formula	space group	system	theory	remark	result
CaAu3Ga3	P21/m	interstitial H	r2SCAN	-	single-atom hydrogen binding energy in the host -0.30 eV; lattice volume expansion due to a single hydrogen interstitial 5.9 Å³; net cell magnetic moment change ΔM for one added H atom 0.00 μ_B
HfZrO4	P21/c	interstitial H	r2SCAN	may include the filling of a band	single-atom hydrogen binding energy in the host -2.29 eV
BaPdSi3	I4mm	interstitial H	r2SCAN	-	single-atom hydrogen binding energy in the host -0.16 eV; lattice volume expansion due to a single hydrogen interstitial 8.6 Å³; net cell magnetic moment change ΔM for one added H atom 0.00 μ_B
tetragonal ScRh4Cd3	I4/mmm	H_i	r2SCAN	-	single-atom hydrogen binding energy in the host 0.28 eV; lattice volume expansion due to a single hydrogen interstitial 3.5 Å³; net cell magnetic moment change ΔM for one added H atom 0.00 μ_B
orthorhombic TiCu2	Cmcm	H_i	r2SCAN	-	single-atom hydrogen binding energy in the host -0.20 eV; lattice volume expansion due to a single hydrogen interstitial 3.2 Å³; net cell magnetic moment change ΔM for one added H atom 0.35 μ_B
cubic FeCo7	Fm-3m	H_i	r2SCAN	-	single-atom hydrogen binding energy in the host -0.30 eV; lattice volume expansion due to a single hydrogen interstitial 2.1 Å³; net cell magnetic moment change ΔM for one added H atom -0.19 μ_B; decrease in total magnetic moment on adding one H atom 0.19 μ_B
hexagonal IrZn15	P-6m2	H_i	r2SCAN	-	single-atom hydrogen binding energy in the host -0.79 eV; lattice volume expansion due to a single hydrogen interstitial 5.5 Å³; net cell magnetic moment change ΔM for one added H atom 0.00 μ_B
orthorhombic Sr2Pt8As	Amm2	H_i	r2SCAN	in a cell of 22 atoms	single-atom hydrogen binding energy in the host -0.10 eV; lattice volume expansion due to a single hydrogen interstitial 3.4 Å³
orthorhombic SrPtIn4	Cmcm	H_i	r2SCAN	in a cell of 24 atoms	single-atom hydrogen binding energy in the host -0.29 eV; lattice volume expansion due to a single hydrogen interstitial 3.4 Å³
insizwaite (platinum dibismuthide)	-	H_i	r2SCAN+rVV10	-	single-atom hydrogen binding energy in the host -0.49 eV; lattice volume expansion due to a single hydrogen interstitial 5.6 Å³; net cell magnetic moment change ΔM for one added H atom 0.00 μ_B
orthorhombic Pd3Pb2As	Cmc21	H_i	r2SCAN	-	single-atom hydrogen binding energy in the host -0.50 eV; lattice volume expansion due to a single hydrogen interstitial 6.4 Å³; net cell magnetic moment change ΔM for one added H atom 0.00 μ_B
tetragonal Zr4CuSi	P4/mcc	H_i	r2SCAN	-	single-atom hydrogen binding energy in the host 0.89 eV; lattice volume expansion due to a single hydrogen interstitial 2.7 Å³; net cell magnetic moment change ΔM for one added H atom -0.27 μ_B
monoclinic Sc5SbTe5	C2/m	H_i	r2SCAN+rVV10	-	single-atom hydrogen binding energy in the host -0.59 eV; lattice volume expansion due to a single hydrogen interstitial 5.6 Å³; net cell magnetic moment change ΔM for one added H atom 0.00 μ_B
Fe7Ni5	Cmmm	interstitial H	r2SCAN	-	single-atom hydrogen binding energy in the host -0.18 eV; lattice volume expansion due to a single hydrogen interstitial 2.2 Å³; net cell magnetic moment change ΔM for one added H atom -0.34 μ_B; decrease in total magnetic moment on adding one H atom 0.34 μ_B
tetragonal URu2Pt	P4/mmm	H_i	r2SCAN	-	single-atom hydrogen binding energy in the host -0.38 eV; lattice volume expansion due to a single hydrogen interstitial 3.5 Å³; net cell magnetic moment change ΔM for one added H atom 0.00 μ_B
tetragonal MnNi4	I4/m	H_i	r2SCAN	-	single-atom hydrogen binding energy in the host -0.13 eV; lattice volume expansion due to a single hydrogen interstitial 2.2 Å³; net cell magnetic moment change ΔM for one added H atom -0.32 μ_B; decrease in total magnetic moment on adding one H atom 0.32 μ_B
orthorhombic V4C3	Cmmm	H_i	r2SCAN	in a cell of 14 atoms	single-atom hydrogen binding energy in the host 0.47 eV; lattice volume expansion due to a single hydrogen interstitial 0.3 Å³
triclinic Sr5La5CuNi4O20	P1	H_i	r2SCAN	-	single-atom hydrogen binding energy in the host 0.46 eV; lattice volume expansion due to a single hydrogen interstitial 7.8 Å³; net cell magnetic moment change ΔM for one added H atom 1 μ_B
Ti2WPd	P4/mmm	interstitial H	r2SCAN	-	single-atom hydrogen binding energy in the host 0.09 eV; lattice volume expansion due to a single hydrogen interstitial 3.0 Å³; net cell magnetic moment change ΔM for one added H atom 0.00 μ_B
Ca2Os3B5	C2	interstitial H	r2SCAN	-	single-atom hydrogen binding energy in the host 0.09 eV; lattice volume expansion due to a single hydrogen interstitial 2.8 Å³; net cell magnetic moment change ΔM for one added H atom 0.00 μ_B
tetragonal MgCoGe	P4/nmm	H_i	r2SCAN	-	single-atom hydrogen binding energy in the host -0.56 eV; lattice volume expansion due to a single hydrogen interstitial 6.7 Å³; net cell magnetic moment change ΔM for one added H atom 1.48 μ_B
cubic In8As7P	F-43m	H_i	r2SCAN+rVV10	-	single-atom hydrogen binding energy in the host -1.52 eV; lattice volume expansion due to a single hydrogen interstitial 22.0 Å³; net cell magnetic moment change ΔM for one added H atom 0.00 μ_B
Hf6N5	C2/m	interstitial H	r2SCAN	-	single-atom hydrogen binding energy in the host 0.15 eV; lattice volume expansion due to a single hydrogen interstitial 0.0 Å³; net cell magnetic moment change ΔM for one added H atom 0.00 μ_B
Sc2CoSn6	Cmmm	interstitial H	r2SCAN	-	single-atom hydrogen binding energy in the host -0.41 eV; lattice volume expansion due to a single hydrogen interstitial 1.9 Å³; net cell magnetic moment change ΔM for one added H atom 0.00 μ_B